Computed values

Al(CH₃)₂Cl₂(ads) → Al(CH₃)₂Cl(ads) + Cl(ads) on CoAl(110) with mixed Al/Co termination was studied in rev-vdW-DF2, where its Al-Cl separation at the saddle point for the dissociating bond equals 3.65 Å, its ν‡ (magnitude of the imaginary frequency, fixed slab) equals 40 cm⁻¹, its Q_ads^TS (Bader, net) equals -0.75 e and its ZPE(TS) − ZPE(reactant state) equals -0.01 eV.